First-principles data

Task: estimate the HSE06 ΔSCF on r2SCAN+rVV10 geometries result for an O atom (in HO4Ru; bonded to Ru, and to 2 Si of the surface) of reacted RuO4 (split into HO3Ru (with H from the slab, on Si) and O (on Si)) on Si(110) with a full monolayer of H, one bound to each top Si atom (surface concentration Γ = 0.80 nm⁻²) (remark: not checked against measurements; other products may be lower).
Answer: O 1s binding energy shift relative to O bonded to Ru in gas-phase RuO4 -3.64 eV

Task: estimate the r2SCAN ΔSCF on r2SCAN+rVV10 geometries result for an O atom (bonded to C and Hf; one of 2 alike) of intact adsorbed Hf(OiPr)4 on hydroxylated monoclinic HfO2(-111), with 2.3 terminal OH and 2.3 bridging OH per nm² (coverage 0.57 per nm²) (remark: not checked against measurements).
Answer: core-level O 1s binding-energy shift (relative to O bonded to C and Hf in gaseous Hf(OiPr)4) -0.73 eV, initial-state part of the O 1s shift (relative to O bonded to C and Hf in gaseous Hf(OiPr)4) 0.26 eV and final-state (screening) part of the O 1s shift (relative to O bonded to C and Hf in gaseous Hf(OiPr)4) -0.99 eV

Task: estimate the HSE06 ΔSCF result for an O atom (bonded to 4 Hf at 2.14 to 2.31 Å; 2.3 Å from the defect's centre; 5.2 Å into the monoclinic HfO2 from the interface) at an O vacancy (charge +1; spin moment 1 μB; 5.9 Å into the monoclinic HfO2 from the interface) in a stack of monoclinic HfO2(001) slab supported on non-crystalline SiO2 (remark: atoms' shifts narrowly missed their lab check; one small model of the interface; the mean of any spin-split line).
Answer: change in the same atom's O 1s binding energy on introducing the defect 0.46 eV

Task: estimate the HSE06 ΔSCF on r2SCAN+rVV10 geometries result for an O atom (bonded to C and Ti, and to Mg of the surface; one of 4 alike) of intact adsorbed Ti(OiPr)4 on pristine MgO (100) facet (surface concentration Γ = 0.57 nm⁻²) (remark: not checked against measurements).
Answer: O 1s core-level shift (CLS) vs. O bonded to C and Ti in gas-phase Ti(OiPr)4 -0.90 eV

Task: estimate the LAK ΔSCF on r2SCAN geometries result for an O atom (of a hydroxyl; neighbours Ga at 1.95 Å (which has 3 O), In at 2.16 Å (5 O); H at 1.015 Å; 1.02 Å from the defect) at interstitial H (charge -1; as a hydroxyl; nearest metals Ga at 2.3 Å, In at 2.4 Å, Ga at 2.6 Å, In at 2.6 Å and In at 3.4 Å) in amorphous In-Ga-O with In:Ga = 3:1 (remark: a learned potential made the glass; it may ionize in a larger cell; metals trap two of the electrons, and in HSE06 such forms are almost never as stable as charge +1; without the cell's charged background, about 0.2 eV higher per unit of positive charge).
Answer: O 1s core-level binding energy shift relative to the O average in the defect-free film 0.45 eV

Task: estimate the PBEsol ΔSCF on HSE06 geometries result for an O atom (bonded to 2 Si at 1.61 to 1.65 Å with an angle of 145°; 4.0 Å from the defect's centre; 0.4 Å into the amorphous SiO2 from the interface) at interstitial O (charge 0; 2.0 Å into the Si from the interface) in a stack of SiO2/Si(110) interface (remark: atoms' shifts narrowly missed their lab check; one small model of the interface).
Answer: O 1s core-electron binding energy shift (ΔCEBE), zeroed at the interior average of the amorphous SiO2 film without the defect -0.92 eV, O 1s initial-state shift with respect to the average binding energy in the interior of the amorphous SiO2 without the defect 0.07 eV and O 1s binding energy shift arising from final-state effects, relative to the average line inside the amorphous SiO2 in the absence of the defect -0.99 eV

Task: estimate the HSE06 ΔSCF result for an O atom (bonded to 3 Al at 1.74 to 1.84 Å; 2.1 Å from the defect's centre; 1.8 Å into the amorphous Al2O3 from the interface) at an O vacancy (charge 0; 0.5 Å into the amorphous Al2O3 from the interface) in a stack of amorphous Al2O3 on an amorphous SiO2 substrate (remark: atoms' shifts narrowly missed their lab check; one small model of the interface).
Answer: change in the same atom's O 1s binding energy on introducing the defect -0.36 eV

Task: estimate the r2SCAN ΔSCF result for an O atom (neighbours Zn at 1.96 Å (which has 4 O), In at 2.15 Å (5 O), In at 2.27 Å (6 O), In at 2.33 Å (6 O); 2.14 Å from the defect) at an O vacancy (charge +2; the missing O was bonded to 2 In and 2 Zn; nearest metals Zn at 2.2 Å, In at 2.3 Å, In at 2.5 Å, Zn at 2.5 Å and In at 3.4 Å) in amorphous In-Ga-Zn oxide (In:Ga:Zn = 10:1:1) (remark: not checked against measurements; a learned potential made the glass; without the cell's charged background, about 0.2 eV higher per unit of positive charge).
Answer: O 1s core-level binding energy shift relative to the O average in the defect-free film -0.02 eV

Q: What does r2SCAN ΔSCF on r2SCAN+rVV10 geometries give for an O atom (bonded to C; one of 2 alike) of intact adsorbed RuCpEt(CO)2 on adsorbate-free Cu(111) (surface concentration Γ = 1.14 nm⁻²) (remark: not checked against measurements)?
A: The core-level O 1s binding-energy shift (relative to O bonded to C in gaseous RuCpEt(CO)2, after adding the adsorbate-free surface's work function) is -2.23 eV, the initial-state part of the O 1s shift (relative to O bonded to C in gaseous RuCpEt(CO)2, after adding the adsorbate-free surface's work function) is 0.68 eV and the final-state (screening) part of the O 1s shift (relative to O bonded to C in gaseous RuCpEt(CO)2, after adding the adsorbate-free surface's work function) is -2.91 eV.

Task: estimate the HSE06 ΔSCF on r2SCAN geometries result for Zn on Cu's site next to a vacancy of Cu in Cu2O (space group Pn-3m) (charge 0, atom: O with 3 Cu at 1.86 to 1.87 Å and 1 Zn at 2.02 Å, 1.6 Å from the defect) (remark: such values missed their lab check).
Answer: EB(O 1s) − EB(O 1s, perfect crystal) -0.32 eV

Q: What does PBEsol ΔSCF on HSE06 geometries give for an O atom (bonded to 3 Al at 1.78 to 2.01 Å and 1 Hf at 2.66 Å; 2.4 Å from the defect's centre; 1.5 Å into the amorphous Al2O3 from the interface) at an O vacancy (charge 0; 0.3 Å into the amorphous Al2O3 from the interface) in a stack of amorphous HfO2 on an amorphous Al2O3 substrate (remark: atoms' shifts narrowly missed their lab check; one small model of the interface)?
A: The O 1s core-electron binding energy shift (ΔCEBE), zeroed at the interior average of the amorphous Al2O3 film without the defect is 0.22 eV, the O 1s initial-state shift with respect to the average binding energy in the interior of the amorphous Al2O3 without the defect is 0.59 eV and the O 1s binding energy shift arising from final-state effects, relative to the average line inside the amorphous Al2O3 in the absence of the defect is -0.37 eV.

Q: What does r2SCAN ΔSCF give for an O atom (bonded to 2 Hf at 2.02 to 2.05 Å and 1 Y at 2.27 Å; bonded to the added Y; 4.8 Å into the monoclinic HfO2(001) from the electrode's outer plane) at Y on Hf's site (2.9 Å into the monoclinic HfO2(001) from the electrode's outer plane) in a stack of monoclinic HfO2(001) between Ti3AlC(001) electrodes (remark: atoms' shifts narrowly missed their lab check; one small model of the interface; the stack's own moments are left out)?
A: The change in the same atom's O 1s binding energy on introducing the defect is -0.26 eV.

Task: estimate the HSE06 ΔSCF result for an O atom (bonded to 2 Al at 1.74 to 1.82 Å and 1 Ga at 1.83 Å; 4.8 Å from the defect's centre; 0.2 Å into the amorphous Al2O3 from the interface) at an O vacancy (charge 0; 0.2 Å into the amorphous InGa3Zn2O8 from the interface) in a stack of amorphous Al2O3 on an amorphous InGa3Zn2O8 substrate (remark: atoms' shifts narrowly missed their lab check; one small model of the interface).
Answer: O 1s core-electron binding energy shift (ΔCEBE), zeroed at the interior average of the amorphous Al2O3 film without the defect 0.04 eV

Task: estimate the LAK ΔSCF on r2SCAN geometries result for an O atom (neighbours Ga at 1.85 Å (which has 5 O), Zn at 1.89 Å (4 O), Ga at 1.90 Å (5 O); 3.61 Å from the defect) at interstitial H (charge -1; as H on metal; nearest metals Zn at 1.7 Å, Ga at 1.7 Å, Zn at 2.7 Å, Zn at 3.0 Å and Zn at 3.1 Å) in amorphous Ga-Zn-O with Ga:Zn = 1:2 (remark: not checked against measurements; a learned potential made the glass; usually not the lowest form at this charge; without the cell's charged background, about 0.2 eV higher per unit of positive charge).
Answer: O 1s core-level binding energy shift relative to the O average in the defect-free film -0.24 eV

Q: What does r2SCAN ΔSCF give for a Sc-on-Ce substitution in ceria (CeO2) (charge -1, atom: O with 1 Sc at 2.33 Å and 3 Ce at 2.33 Å, 2.3 Å from the defect) (remark: such values missed their lab check)?
A: The EB(O 1s) − EB(O 1s, perfect crystal) is -0.28 eV, the initial-state O 1s binding-energy shift with respect to the pristine crystal is -0.31 eV and the ΔEB(O 1s) due to final-state effects (vs. the pristine host) is 0.03 eV.

Task: estimate the r2SCAN ΔSCF on HSE06 geometries result for an O atom (bonded to 3 Al at 1.79 to 1.94 Å; 2.8 Å from the defect's centre; 4.5 Å into the amorphous Al2O3 from the interface) at an O vacancy with added N (charge -1; 2.6 Å into the amorphous Al2O3 from the interface) in a stack of amorphous Al2O3 on amorphous InGaZnO4 (remark: atoms' shifts narrowly missed their lab check; one small model of the interface; includes a wider rearrangement of the stack).
Answer: change in the same atom's O 1s binding energy on introducing the defect 0.04 eV

Q: What does LAK ΔSCF on r2SCAN geometries give for an O atom (neighbours Ga at 1.85 Å (which has 4 O), Zn at 1.89 Å (4 O), Zn at 1.98 Å (4 O), Ga at 2.17 Å (5 O); 2.5 Å from the defect) at interstitial H (charge -1; as H on metal; nearest metals Ga at 1.6 Å, Zn at 2.2 Å, Ga at 2.5 Å, Zn at 2.9 Å and Zn at 3.0 Å) in amorphous Ga-Zn-O with Ga:Zn = 1:1 (remark: not checked against measurements; a learned potential made the glass; usually not the lowest form at this charge; without the cell's charged background, about 0.2 eV higher per unit of positive charge)?
A: The O 1s core-level binding energy shift relative to the O average in the defect-free film is 0.45 eV.

Task: estimate the r2SCAN ΔSCF on r2SCAN+rVV10 geometries result for an O atom (in C2H3O2; bonded to C; accepting 2 H bonds from O) of reacted acetic acid (split into C2H3O2 (on Zr) and H (on O)) on hydroxylated monoclinic ZrO2(001), with 7.5 bridging OH per nm² (coverage 0.93 per nm²) (remark: not checked against measurements; other products may be lower).
Answer: O 1s binding energy shift relative to O bonded to C in gas-phase AcOH -1.64 eV, O 1s CLS in the initial-state approximation, relative to O bonded to C in isolated AcOH molecules 0.09 eV and final-state term of ΔBE(O 1s) vs. gas-phase AcOH (reference O bonded to C) -1.73 eV

Q: What does PBEsol ΔSCF on HSE06+D3(BJ) geometries give for an O atom (bonded to 3 Hf at 2.02 to 2.07 Å; 5.0 Å from the defect's centre; 4.8 Å into the amorphous HfO2 from the other interface) at an O vacancy (charge 0; 4.2 Å into the amorphous HfO2 from the interface) in a stack of amorphous HfO2 on monolayer WS2 (remark: atoms' shifts narrowly missed their lab check; one small model of the interface)?
A: The change in the same atom's O 1s binding energy on introducing the defect is 0.02 eV, the initial-state part of the defect-induced O 1s BE shift (same atom, with vs. without the defect) is 0.02 eV and the screening part of the defect-induced O 1s core-level shift (same atom, with vs. without the defect) is 0.00 eV.

Task: estimate the r2SCAN ΔSCF on HSE06 geometries result for an O atom (bonded to 1 Si at 1.60 Å and 1 Hf at 2.00 Å with an angle of 101°; 2.3 Å from the defect's centre; 1.4 Å into the amorphous SiO2 from the interface) at interstitial H (charge -1; 2.5 Å into the amorphous SiO2 from the interface) in a stack of amorphous Hf0.5Zr0.5O2 on amorphous SiO2 (remark: atoms' shifts narrowly missed their lab check; one small model of the interface).
Answer: change in the same atom's O 1s binding energy on introducing the defect -0.30 eV

Task: estimate the HSE06 ΔSCF on r2SCAN geometries result for a Ti-on-Ga substitution next to the O self-interstitial in beta-Ga2O3 (space group C2/m, monoclinic) (charge -1, on the Ga site with 6 O at 1.94 to 2.07 Å, atom: O with 1 Ti at 1.91 Å, 2 Ga at 1.93 Å and 4 O at 2.22 to 2.48 Å, part of the defect) (remark: such values missed their lab check).
Answer: O 1s core-level shift with respect to the site-averaged pristine bulk value -2.03 eV

Q: What does r2SCAN ΔSCF give for a Ga-on-Ti substitution next to a Ga-on-Ti substitution in rutile TiO2 (charge -2, atom: O with 1 Ti at 1.85 Å and 2 Ga at 1.95 Å, 2.0 Å from the defect) (remark: such values missed their lab check)?
A: The EB(O 1s) − EB(O 1s, perfect crystal) is 0.01 eV, the initial-state O 1s binding-energy shift with respect to the pristine crystal is -0.22 eV and the ΔEB(O 1s) due to final-state effects (vs. the pristine host) is 0.23 eV.

Q: What does r2SCAN ΔSCF give for an O atom (of a hydroxyl; neighbours Zn at 2.06 Å (which has 4 O), In at 2.28 Å (5 O), In at 2.38 Å (5 O); H at 0.981 Å; 0.98 Å from the defect) at interstitial H (charge +1; as a hydroxyl; nearest metals Zn at 2.4 Å, In at 2.7 Å, In at 2.7 Å, Zn at 2.9 Å and Zn at 3.0 Å) in amorphous InGaZnO_x (In/Ga/Zn molar ratio 2/1/3) (remark: a learned potential made the glass; without the cell's charged background, about 0.2 eV higher per unit of positive charge)?
A: The O 1s core-level binding energy shift relative to the O average in the defect-free film is 1.48 eV.

Task: estimate the PBEsol ΔSCF on r2SCAN+rVV10 geometries result for an O atom (bonded to Mo, and to Pd of the surface) of intact adsorbed MoO2Cl2 on adsorbate-free Pd(111) (surface concentration Γ = 0.95 nm⁻²) (remark: not checked against measurements; at best metastable, as a reacted form is lower).
Answer: ΔBE(O 1s) vs. O bonded to Mo in MoO2Cl2(g) (adsorbate-free surface work function Φ added) -3.08 eV